Computed values

formula & symmetry & theory & shear elastic modulus [GPa] & modulus of elasticity [GPa] \\
\hline
SrGe$_6$N$_8$ & Imm2 & r2SCAN & 73 & 182 \\